C<sub>2</sub>H<sub>6</sub>MnO<sub>6</sub>P<sub>2</sub> in No. 2 by r2SCAN+rVV10 => elastic constant C<sub>24</sub> -5.4 GPa, elastic constant C<sub>25</sub> -3.8 GPa, elastic constant C<sub>26</sub> -12.2 GPa, elastic constant C<sub>34</sub> -13.8 GPa, elastic constant C<sub>35</sub> -16.3 GPa, elastic constant C<sub>36</sub> 8.3 GPa
Ti<sub>4</sub>InN<sub>2</sub>S in No. 187 by DFT (r2SCAN) => elastic constant C<sub>11</sub> 293 GPa, elastic constant C<sub>12</sub> 76.2 GPa, elastic constant C<sub>13</sub> 106 GPa, elastic constant C<sub>33</sub> 305 GPa, elastic constant C<sub>44</sub> 116 GPa
C<sub>34</sub>H<sub>32</sub>CoN<sub>6</sub>O<sub>6</sub> in No. 2 by r2SCAN+rVV10 => elastic constant C<sub>45</sub> -8.8 GPa, elastic constant C<sub>46</sub> -2.1 GPa, elastic constant C<sub>56</sub> 3.6 GPa
GeP<sub>4</sub> in No. 14 by DFT (r2SCAN) => elastic constant C<sub>44</sub> 32.9 GPa, elastic constant C<sub>55</sub> 18.8 GPa, elastic constant C<sub>66</sub> 39.4 GPa, elastic constant C<sub>15</sub> 3.1 GPa, elastic constant C<sub>25</sub> 6.6 GPa, elastic constant C<sub>35</sub> -10.8 GPa
α-FeSO4 in Cmcm by r2SCAN+U => elastic constant C<sub>11</sub> 180 GPa, elastic constant C<sub>12</sub> 57.4 GPa, elastic constant C<sub>13</sub> 66.9 GPa, elastic constant C<sub>22</sub> 117 GPa, elastic constant C<sub>23</sub> 37.0 GPa, elastic constant C<sub>33</sub> 86.9 GPa
BaNdFe2O5 in P4/mmm by r2SCAN+U => elastic constant C<sub>11</sub> 266 GPa, elastic constant C<sub>12</sub> 153 GPa, elastic constant C<sub>13</sub> 74.1 GPa, elastic constant C<sub>33</sub> 203 GPa, elastic constant C<sub>44</sub> 68.7 GPa, elastic constant C<sub>66</sub> 123 GPa
Eu3NbO6 in P21/c by DFT (r2SCAN) => elastic constant C<sub>11</sub> 219 GPa, elastic constant C<sub>12</sub> 119 GPa, elastic constant C<sub>13</sub> 88.0 GPa, elastic constant C<sub>22</sub> 232 GPa, elastic constant C<sub>23</sub> 87.1 GPa, elastic constant C<sub>33</sub> 215 GPa
MnPd14Sb in P4/mmm by DFT (r2SCAN) => elastic constant C<sub>11</sub> 254 GPa, elastic constant C<sub>12</sub> 107 GPa, elastic constant C<sub>13</sub> 163 GPa, elastic constant C<sub>33</sub> 205 GPa, elastic constant C<sub>44</sub> 75.4 GPa, elastic constant C<sub>66</sub> 22.3 GPa
Ca<sub>4</sub>Sr<sub>3</sub>Ba in No. 31 by DFT (r2SCAN) => elastic constant C<sub>44</sub> 5.1 GPa, elastic constant C<sub>55</sub> 4.7 GPa, elastic constant C<sub>66</sub> 6.0 GPa
BiY<sub>5</sub>Se<sub>5</sub> in No. 12 by r2SCAN+rVV10 => elastic constant C<sub>44</sub> 25.5 GPa, elastic constant C<sub>55</sub> 53.1 GPa, elastic constant C<sub>66</sub> 25.8 GPa, elastic constant C<sub>15</sub> -15.5 GPa, elastic constant C<sub>25</sub> 0.7 GPa, elastic constant C<sub>35</sub> 21.0 GPa
C<sub>6</sub>H<sub>6</sub>BBrO<sub>2</sub> (bromobenzeneboronic acid) in No. 2 by r2SCAN+rVV10 => elastic constant C<sub>45</sub> -2.0 GPa, elastic constant C<sub>46</sub> 1.7 GPa, elastic constant C<sub>56</sub> -0.6 GPa
LiCa3SbO6 in R-3c by DFT (r2SCAN) => elastic constant C<sub>11</sub> 167 GPa, elastic constant C<sub>12</sub> 83.0 GPa, elastic constant C<sub>13</sub> 44.2 GPa, elastic constant C<sub>33</sub> 218 GPa, elastic constant C<sub>44</sub> 61.7 GPa, elastic constant C<sub>14</sub> 2.7 GPa